InGaZnO₄ (P2/m), W_{Ga} center, Ga and Zn ordered in rows, charge +3, atom: O with 1 W at 1.79 Å and 2 Zn at 2.11 Å, 1.8 Å from the defect by HSE06 ΔSCF on r2SCAN geometries (remark: such values missed their lab check) => O 1s XPS chemical shift vs. the equivalent site in the defect-free crystal 2.60 eV, O 1s BE shift referenced to the mean over O sites in the pristine host 2.66 eV
α-quartz SiO₂, As_{Si} center, charge -1, atom: O with 1 Si at 1.61 Å and 1 As at 1.83 Å, 1.8 Å from the defect by HSE06 ΔSCF on r2SCAN geometries (remark: such values missed their lab check) => ΔEB(O 1s) relative to the perfect crystal -2.13 eV
m-HfO₂, Ru_{Hf} center, charge -2, atom: O with 3 Hf at 2.06 to 2.11 Å, 2.9 Å from the defect by r2SCAN ΔSCF (remark: such values missed their lab check) => O 1s XPS chemical shift vs. the equivalent site in the defect-free crystal -1.15 eV, O 1s BE shift referenced to the mean over O sites in the pristine host -0.90 eV, initial-state contribution to the O 1s core-level shift relative to the same site in the perfect crystal -1.09 eV, screening contribution to the O 1s binding-energy shift with respect to the corresponding site in the pristine crystal -0.06 eV
hydroxylated α-Al2O3(0001), with 15.3 bridging OH per nm², O atom (in C5HF6O2, which has no bond to the surface; bonded to C; accepting an H bond from O; one of 2 alike) of reacted hexafluoroacetylacetone (enol) (split into C5HF6O2 (with no bond to the surface) and H (on O)), coverage 0.73 per nm² by PBEsol ΔSCF on r2SCAN+rVV10 geometries (remark: not checked against measurements; other products may be lower) => core-level O 1s binding-energy shift (relative to O bonded to C in gaseous Hhfac) -3.07 eV
amorphous 1:2:1 indium-gallium-zinc oxide, O atom (neighbours Ga at 1.85 Å (which has 4 O), Ga at 1.86 Å (5 O), In at 2.23 Å (6 O)), defect-free, quenched sample 1 by HSE06 ΔSCF on r2SCAN geometries (remark: not checked against measurements; a learned potential made the glass) => O 1s XPS binding energy shift vs. the mean over O atoms in the defect-free film -0.21 eV
a-HfO₂ between two TiN(001) contacts (5.2 extra O/nm²), O atom (bonded to 2 Hf at 1.95 to 1.96 Å with an angle of 141°; 4.5 Å into the amorphous HfO2 from the electrode's outer plane) in a stack by PBEsol ΔSCF on r2SCAN geometries (remark: atoms' shifts narrowly missed their lab check; one small model of the interface; the stack has a lower, rebuilt form; the shift's zero is unsure by a few tenths of an eV) => O 1s core-level shift with respect to the mean binding energy in a-HfO₂ 3–5.5 Å from the metal -0.60 eV, O 1s BE shift excluding final-state screening, referenced to the mean line of the amorphous HfO₂ region 3 to 5.5 Å from the metal -0.52 eV, ΔBE(O 1s) from final-state screening (vs. a-HfO₂ average at 3–5.5 Å from the metal) -0.08 eV